Computed values

Q: What does PBEsol+DMFT give for a film, in (111) orientation, of Ti₆Al₂C (film thickness ~14 Å, plane indexed on the ordered lattice, Ga replacing the outermost Al atoms)?
A: The largest lasting moment of a d shell in the paramagnet is 0.356 μB and the largest instantaneous moment of a d shell is 1.642 μB.

Task: estimate the DFT (PBEsol) result for the (100) face of RuCo₂Ni₃Al₆ (P2/m) (d_slab = 6.0 Å).
Answer: work function 4.88 eV